Simulation summary

With PBEsol at r2SCAN's lattice, we obtain for As on N's site next to F on N's site in wurtzite GaN [P63mc] (charge +2, Cs symmetry) a mean F–Ga distance over 3 neighbors of the defect F atom in a 72-site cell with one k-point of 2.186 angstrom.